Calculated properties

solid Mn2(CO)10, molecular crystal, space group C2/c, 2 formula units per primitive cell by rev-vdW-DF2 → density 1.941 g/cm³, lattice constant along the unique axis 6.834 Å, lowest optical phonon wavenumber at Γ 19 cm-1
free-standing 2H-MoTe2 monolayer with an Ni interstitial inside the layer by r²SCAN+rVV10 (remark: not checked against measurements) → binding energy of the free neutral atom to the sheet (positive if bound) 3.96 eV
CsCl-type RuAl(110)/12.7 Cl atoms per nm²/CsCl-type RuAl(110) junction, listed from the bottom up, close-packed rows parallel by RPBE (remark: the same calculation in r2SCAN missed its lab check; an idealized interface; a small or negative work is unsure) → work of separation (at the weakest cut) -0.03 J/m²
monoanion [WF6]⁻ in water solution, octahedral, doublet by B3LYP-D4/C-PCM with no outer waters → highest harmonic wavenumber 668 cm-1
beta-Si3N4 in P63/m, Pt on Si's site, net spin 1 μB at charge -1 and 0 μB at charge -2 by r²SCAN (remark: the spin is unsure) → mass-weighted displacement ΔQ between the charge states (-1/-2) 3.60 amu^½ Å, largest displacement of an atom between the charge states (-1/-2) 0.22 Å
gas-phase dissociative ionization e⁻ + Fe(CO)3(SMe2) → Fe(CO)2(SMe2) + CO⁺ + 2 e⁻ by PBE0-D3(BJ)//ωB97X-D3(BJ) (remark: not checked against measurements; a ground state's spin is unsure) → thermochemical threshold energy at 0 K 15.54 eV
P21/c-phase Hf0.5Zr0.5O2 with 3.12% of cation sites La, 3.12% of cation sites Ga and 1.56% of O sites vacant to compensate charge, stress-free, one quasi-random Hf15Zr15LaGaO63 cell by r²SCAN+rVV10 (remark: not checked against measurements) → Hill bulk modulus 181 GPa, Hill shear modulus 90 GPa
AlH2Cl(ads) on W(110) by rev-vdW-DF2 (remark: some starts fell apart, so it may be short-lived) → zero-point energy change on adsorption 0.05 eV, net Bader charge on the adsorbate -0.23 e, work function change on adsorption (one adsorbate per 1.14 nm²) 0.39 eV, highest harmonic wavenumber of the adsorbate 1570 cm-1
perovskite BaTiO3, (001) film at -2% biaxial strain, space group P4mm by LDA (remark: not checked against measurements) → strain energy relative to the stress-free cell 33.8 meV per formula unit, mean in-plane stress (positive if tensile) -5.4 GPa
an isolated pair of neutral Mg and Au atoms, lowest electronic state found, relative to the separate atoms by scalar-relativistic PBE0 (remark: not checked against measurements) → interaction energy (0.25 Å apart) 8961.4 eV, interaction energy (0.3 Å apart) 5739.1 eV, interaction energy (0.35 Å apart) 3864.8 eV, interaction energy (0.4 Å apart) 2703.0 eV, interaction energy (0.45 Å apart) 1933.7 eV, interaction energy (0.5 Å apart) 1405.3 eV
solution-phase reaction Mo(O)2(OH)(OMo(O)2(OH)) + CH3COOH = Mo(O)2(OH)(OC(O)(CH3)) + Mo(O)2(OH)2 (as written, in water), undissociated molecules at 1 mol/L in pure water, no explicit solvent by ωB97M-V/SMD//B3LYP-D4 (remark: checked against only a few measurements) → Gibbs energy of reaction at 25 °C 29.5 kJ/mol, electronic energy of reaction 35.2 kJ/mol
the reaction CH3CH2CH2CH3* → CH3CH2CH2CH2* + H* on Ir(211) by harmonic transition-state theory on RPBE//rev-vdW-DF2 → log10 of the backward rate constant in s⁻¹ (300 °C, per site at unit coverages) 4.2, log10 of the reaction probability per collision from the gas (300 °C) -9.0